aqueous conversion of [Cu(NH3)3(H2O)3]³⁺ (octahedral, singlet) to [Cu(NH3)3(H2O)2]³⁺ (square pyramidal, singlet), balanced by liquid water; PBE0-D3(BJ)/SMD//B3LYP-D4 with no outer waters (remark: not checked against measurements); standard Gibbs energy change (ΔG°, 25 °C): 4.6 kJ mol⁻¹